DFT results

crystal; space group; case; method; calculated electronic band gap [eV]
ZrSnSe₂S₂; Pm, monoclinic; superlattice with 3/3 periodicity; PBEsol; 0.00